Calculated properties

r2SCAN+rVV10 gives a bilayer of H-MoSeTe (Te-Mo-Se from the bottom) on H-MoSeTe (Se-Mo-Te from the bottom) in AbA BcB stacking (sites lettered from the bottom, anions in capitals) (remark: not checked against measurements) an interlayer separation measured between the facing planes of atoms of 3.679 Å, an electrostatic potential difference (vacuum above minus vacuum below) of -29.7 mV, a wavenumber of the rigid-layer shear mode of 14.0 cm⁻¹, a rigid-layer compressional mode frequency of 24.4 cm⁻¹, a valence band splitting at the K point (top two bands) of 39 meV and a V_top − V_bottom (mean electrostatic potential at each layer's atoms) of -26.7 mV.
rev-vdW-DF2 gives a bilayer of GaSe-type GaInS2 (S-Ga-In-S from the bottom) on PtSe2 in AbC AbbA stacking (sites lettered from the bottom, anions in capitals, strained to a common lattice) (remark: not checked against measurements; sensitive to the choice of valence shells) an interlayer separation measured between the facing planes of atoms of 2.899 Å.
optB86b-vdW gives a stack of two α-In₂Se₃-type In₂S₃ quintuple layers in the AbBcA BaCcB configuration with their tetrahedrally coordinated sides at the outer surfaces (under a vertical pressure of 8 GPa, sites lettered from the bottom, anions in capitals) (remark: not checked against measurements; a layer's own planes slip at some shifts, so it may keep its form only by symmetry) an interlayer separation measured between the facing planes of atoms of 2.267 Å, an electrostatic potential difference (vacuum above minus vacuum below) of 29.6 mV, a wavenumber of the rigid-layer shear mode of 33.4 cm⁻¹, a rigid-layer compressional mode frequency of 55.6 cm⁻¹ and a V_top − V_bottom (mean electrostatic potential at each layer's atoms) of 27.8 mV.
rev-vdW-DF2 predicts that a parallel bilayer of H-WTe2 on PtS2 in AbC AbA stacking (sites lettered from the bottom, anions in capitals, strained to a common lattice) (remark: not checked against measurements; sensitive to the choice of valence shells) has an interlayer separation measured between the facing planes of atoms of 3.103 Å.
LDA predicts that parallel-stacked bilayer GaS in the AbbA BccB configuration (under a vertical pressure of 8 GPa, sites lettered from the bottom, anions in capitals) (remark: not checked against measurements) has an interlayer separation measured between the facing planes of atoms of 2.435 Å, an electrostatic potential difference (vacuum above minus vacuum below) of -60.9 mV, a wavenumber of the rigid-layer shear mode of 39.1 cm⁻¹, a rigid-layer compressional mode frequency of 68.5 cm⁻¹ and a V_top − V_bottom (mean electrostatic potential at each layer's atoms) of -61.0 mV.
r2SCAN+rVV10 gives a 180°-twisted heterobilayer of MgCl₂ atop PtS₂ with the stacking sequence AbC AcB (sites lettered from the bottom, anions in capitals, strained to a common lattice) (remark: not checked against measurements) an interlayer separation measured between the facing planes of atoms of 3.112 Å, an electrostatic potential difference (vacuum above minus vacuum below) of 180.4 mV, a wavenumber of the rigid-layer shear mode of 19.1 cm⁻¹, a rigid-layer compressional mode frequency of 35.3 cm⁻¹ and an interlayer charge transfer (electrons moved from the lower to the upper layer) of -4.84 ×10¹² cm⁻².
LDA predicts that a parallel-aligned CdCl₂ homobilayer with AbC/AbC registry (sites lettered from the bottom, anions in capitals) (remark: not checked against measurements) has an interlayer separation measured between the facing planes of atoms of 2.838 Å, a wavenumber of the rigid-layer shear mode of 16.6 cm⁻¹ and a rigid-layer compressional mode frequency of 31.5 cm⁻¹.
rev-vdW-DF2 gives a parallel bilayer of MgCl2 in AbC AbC stacking (sites lettered from the bottom, anions in capitals) (remark: not checked against measurements) an interlayer separation measured between the facing planes of atoms of 3.087 Å, a wavenumber of the rigid-layer shear mode of 20.0 cm⁻¹ and a rigid-layer compressional mode frequency of 42.7 cm⁻¹.
r2SCAN+rVV10 predicts that a bilayer of SnSSe (S-Sn-Se from the bottom) in AbC AbC stacking (sites lettered from the bottom, anions in capitals) has an interlayer separation measured between the facing planes of atoms of 3.085 Å, a wavenumber of the rigid-layer shear mode of 17.4 cm⁻¹ and a rigid-layer compressional mode frequency of 28.1 cm⁻¹.
r2SCAN+rVV10 gives HfSSe (Se-Hf-S upward) on SnS₂, AbC AcB stacked heterobilayer (sites lettered from the bottom, anions in capitals, strained to a common lattice) (remark: not checked against measurements) an interlayer separation measured between the facing planes of atoms of 3.166 Å, an electrostatic potential difference (vacuum above minus vacuum below) of 110.7 mV, a wavenumber of the rigid-layer shear mode of 14.0 cm⁻¹, a rigid-layer compressional mode frequency of 30.0 cm⁻¹ and an interlayer charge transfer (electrons moved from the lower to the upper layer) of -2.35 ×10¹² cm⁻².
r2SCAN+rVV10 predicts that a bilayer of GaSe-type Ga2SSe (Se-Ga-Ga-S from the bottom) on SnS2 in AbC AccA stacking (sites lettered from the bottom, anions in capitals, strained to a common lattice) (remark: not checked against measurements) has an interlayer separation measured between the facing planes of atoms of 3.190 Å, an electrostatic potential difference (vacuum above minus vacuum below) of -144.5 mV, a wavenumber of the rigid-layer shear mode of 16.5 cm⁻¹, a rigid-layer compressional mode frequency of 29.6 cm⁻¹ and an interlayer charge transfer (electrons moved from the lower to the upper layer) of -2.53 ×10¹² cm⁻².
r2SCAN+rVV10 predicts that the MoSSe/BP bilayer (MoSSe as Se-Mo-S from the bottom, BP uppermost) in AbA Ba stacking (sites lettered from the bottom, anions in capitals, strained to a common lattice) (remark: not checked against measurements) has an interlayer separation measured between the facing planes of atoms of 3.515 Å, an electrostatic potential difference (vacuum above minus vacuum below) of -633.7 mV, a wavenumber of the rigid-layer shear mode of 11.7 cm⁻¹, a rigid-layer compressional mode frequency of 52.2 cm⁻¹ and an interlayer charge transfer (electrons moved from the lower to the upper layer) of -5.14 ×10¹² cm⁻².
r2SCAN+rVV10 predicts that monolayer ZrSSe on monolayer SnSe₂, S-Zr-Se from the bottom, in AbC AbC stacking (sites lettered from the bottom, anions in capitals, strained to a common lattice) (remark: not checked against measurements) has an interlayer separation measured between the facing planes of atoms of 3.090 Å, an electrostatic potential difference (vacuum above minus vacuum below) of -69.0 mV, a wavenumber of the rigid-layer shear mode of 15.4 cm⁻¹, a rigid-layer compressional mode frequency of 30.6 cm⁻¹ and an interlayer charge transfer (electrons moved from the lower to the upper layer) of -0.56 ×10¹² cm⁻².